Computed values

We ran r2SCAN+U on Fe6O7F5 (space group P1) and found that its electron effective mass at 18° from [1−10] is 1.1 m_e, its electron effective mass at 10° from the normal to the ab plane is 1.6 m_e and its electron effective mass at 7° from [110] is 5.9 m_e. When RbK2PaF8 (space group I-4m2) is calculated with r²SCAN, the effective hole mass parallel to the ab plane is 12 m_e. We ran r²SCAN on LiPuF4 (space group I41/a) and found that its magnetic moment is 0.0 Bohr magnetons per atom. When Eu2VO4 (space group C2/m) is calculated with r2SCAN+U, the plasma frequency is 1.30 eV, the root-mean-square Fermi velocity is 0.85 ×10⁵ m/s, the ρλ is 30.6 ×10⁻¹⁶ Ω m², the minimum plasma frequency is 0.56 eV, the Drude plasma energy (maximum over directions) is 1.94 eV and the ρ0λ along the best axis is 15.5 ×10⁻¹⁶ Ω m².